{"compound": "LaMoO3", "space_group": "Pnma", "method": "r2SCAN+U", "V/N [Å^3/atom]": 13.5}
{"compound": "Cs2Te2Se", "space_group": "Cc", "method": "DFT (PBEsol)", "V/N [Å^3/atom]": 39.9}
{"compound": "HfCuSi", "space_group": "Pnma", "system": "(210) slab", "method": "r2SCAN meta-GGA", "work function [eV]": 4.33}
{"compound": "Y7Ac8ScO24", "space_group": "P-1", "method": "r2SCAN meta-GGA", "B_0 [GPa]": 142}